First-principles data

When HfZr2AlN [Cmcm] is calculated with AM05 (remark: doubtful: it includes the strain energy of another functional's geometry), the formation energy referenced to the Cmcm phases of Hf3AlN and Zr3AlN is 1.332 meV per atom.

We ran r2SCAN+rVV10 on Au incorporated on the Al sublattice in gamma′-trinickel aluminide (1 out of 8) (remark: doubtful) and found that its M_tot per cell is 8.496 μ_B.

We ran r²SCAN on the (110) surface of HfTi2C2N [I4mm] (8.8 Å film) and found that its mean density of states in a window of roughly ±0.2 eV centred on E_F is 0.225 states/eV per atom.

When a LaFeCN(100) slab [P4/nmm] (3.6 Å thin film) is calculated with PBEsol+DMFT, the maximum long-time d-shell magnetic moment in the paramagnetic phase is 0.767 μ_B and the max. instantaneous d moment is 1.908 μ_B.

We ran r2SCAN+rVV10 on Y4Ni2Ru2Ga [Cm] and found that its mean density of states in a window of roughly ±0.4 eV centred on E_F is 0.691 states/eV per atom.

When Nb substituting for Sb in Cu3SbS4 [Pmn21] (1 in 4) is calculated with r²SCAN, the a-axis length is 7.532 Å, the cell parameter along the b axis is 6.518 Å, the c lattice constant is 6.255 Å, the ⟨d_NN⟩ (dopant site, 4-fold coordination) is 2.323 Å and the atomic volume change ΔΩ/Ω_0 is -0.811 %.

We ran HSE on Pb incorporated on the Ga sublattice (next to 4 As) in GaAlAsSb [R3m] (1 out of 8) and found that its calculated energy of the lowest unoccupied state relative to the highest occupied state is 0.000 eV.

We ran HSE on a (010)-cut slab of Ta3Al (thickness t ≈ 10 Å (ordered-cell indices), In substitution at the outermost Al sites) and found that its work function is 4.7 eV.

We ran r2SCAN+D3(BJ) on Hf2TiSnTe6S2 [P2/m] and found that its density is 6.454 g/cm^3, its average distance from each atom to its closest neighbor is 2.679 Å, its a-axis length is 9.276 Å, its cell parameter along the b axis is 3.830 Å, its c lattice constant is 9.799 Å and its lattice parameter β (conventional cell) is 90.17 degrees.

When Zr4Fe2Pt2Sb3As [C2] is calculated with HSE, the formation energy referenced to the I-42d phases of Zr2FePtSb2 and Zr2FePtAs2 is 15.48 meV per atom.

When Sr6IrRhC6P4N2 [Pm] is calculated with HSE (remark: doubtful: it includes the strain energy of another functional's geometry), the formation energy referenced to the Pm phases of Sr3IrC3P2N and Sr3RhC3P2N is -8.011 meV per atom.

When Sn incorporated on the Ga sublattice in LaRh2GaGe [I4mm] (1 out of 5) is calculated with r2SCAN+D3(BJ)-ATM+SOC, the mean density of states in a window of roughly ±0.4 eV centred on E_F is 0.470 states/eV per atom.